Simulation summary

HSE06 on r2SCAN geometries gives a Ga atom (bonded to 4 O; 2.41 Å from the defect) at interstitial H (charge +1; as a hydroxyl; nearest metals Ga at 2.4 Å, Zn at 2.4 Å, Ga at 2.6 Å, Ga at 3.1 Å and Ga at 3.3 Å) in amorphous Ga-Zn-O with Ga:Zn = 2:1 (remark: such values missed their lab check; a learned potential made the glass) a ⁷¹Ga C_Q of -23.3 MHz.
r2SCAN meta-GGA gives three-coordinate N bonded to three Si atoms in place of a dangling-bond Si near the SiO2/Si(001) boundary (depth in Si = 0.8 Å, relative to interface 2) (remark: one site in one model; not checked against measurements) a passivation reaction energy (negative if exothermic) exchanging atoms with N2 molecules and Si (Fermi level at mid-gap of Si) of -0.70 eV.
LAK ΔSCF on r2SCAN geometries gives an O atom (neighbours Ga at 1.94 Å (which has 4 O), Zn at 2.01 Å (4 O), Zn at 2.04 Å (4 O), Ga at 2.14 Å (4 O); 2.61 Å from the defect) at an O vacancy (charge 0; the missing O was bonded to 3 Ga; nearest metals Ga at 1.6 Å, Ga at 1.7 Å, Ga at 2.4 Å, Zn at 3.0 Å and Zn at 3.4 Å) in amorphous Ga-Zn-O with Ga:Zn = 1:1 (remark: not checked against measurements; a learned potential made the glass) a XPS chemical shift ΔEb of the O 1s level relative to its mean in the defect-free film of 0.43 eV.
B3LYP-D4/C-PCM gives the first intermediate in the aqueous cleavage of the Si-N bond of Si(OSiH3)(NH2)2-NHSiH3 (a cluster model of silicon oxynitride) by H2F3⁻ (3 further explicit waters, etchant at 1 mol/L, associative path; at this point: adduct) a d(Si–N) for the bond to the leaving group of 1.729 Å, a Si–F distance to the incoming group of 1.736 Å and a bond angle between the newly attached and departing groups of 90 degrees.